K1 O3 Pd2 in R$\bar{3}$m, No. 166, (0001) facet by r2SCAN meta-GGA → IP 0.83 eV
As1 Ru1 Te1 in P2$_{1}$/c, No. 14, (100) facet by r2SCAN meta-GGA → IP 5.20 eV
vysotskite (PdS), (121) facet by r2SCAN meta-GGA → IP 5.78 eV
Cd$_{2}$CP$_{2}$O$_{6}$Cl$_{2}$·5H$_{2}$O in P$\bar{1}$, No. 2, (001) facet by r2SCAN+rVV10 → IP 6.34 eV
Ca1 Li2 S4 Si1 in I$\bar{4}$2m, No. 121, (100) facet by r2SCAN meta-GGA → IP 6.74 eV
Lu4Hf3O12 in P-1, (111) surface by r2SCAN meta-GGA → IP 6.37 eV
Bi4 Ca1 O9 in P2/c, No. 13, (111) facet by r2SCAN meta-GGA → IP 6.60 eV
Ag1 F1 O1 in P$\bar{1}$, No. 2, (001) facet by r2SCAN meta-GGA → IP 5.44 eV
Al2 O12 Si4 in P$\bar{1}$, No. 2, (001) facet by r2SCAN+rVV10 → IP 7.50 eV
ordered Mg$_{0.25}$Cd$_{0.25}$Zn$_{0.5}$S in Pc, No. 7, (010) facet by r2SCAN meta-GGA → IP 6.43 eV
As1 Cs1 Ni1 O4 in R$\bar{3}$, No. 148, (0001) facet by r2SCAN+U → IP 3.92 eV
Ga1 O3 Y1 in R$\bar{3}$, No. 148, (2$\bar{1}$$\bar{1}$3) facet by r2SCAN meta-GGA → IP 5.97 eV
Be1 S4 Zn3 in I$\bar{4}$2m, No. 121, (102) facet by r2SCAN+rVV10 → IP 6.45 eV
Ba1 Nb2 O7 Rb2 in C2/m, No. 12, (001) facet by r2SCAN meta-GGA → IP 3.66 eV
P2 Se6 Sr2 in P2$_{1}$/c, No. 14, (100) facet by r2SCAN+rVV10 → IP 5.64 eV
Y6PoO12 in R-3, (0001) surface by r2SCAN+rVV10 → IP 6.27 eV
Ag1 As1 O2 in Pbca, No. 61, (001) facet by r2SCAN meta-GGA → IP 5.54 eV
Li2 Sn1 Te4 Zn1 in I$\bar{4}$2m, No. 121, (001) facet by r2SCAN+rVV10 → IP 4.39 eV
ruarsite (RuAsS), (100) facet by r2SCAN+rVV10 → IP 5.46 eV
MgNb2O6 in Pbcn, (010) surface by r2SCAN meta-GGA → IP 7.78 eV
Ga5 P3 Te3 in Cm, No. 8, (010) facet by r2SCAN meta-GGA → IP 5.39 eV
defect chalcopyrite CdAl$_{2}$Se$_{4}$, (100) facet by r2SCAN+rVV10 → IP 6.19 eV
Y3CrO6 in R-3, (21-31) surface by r2SCAN meta-GGA → IP 4.35 eV
cotunnite-type CaH$_{2}$, (102) facet by r2SCAN+rVV10 → IP 5.37 eV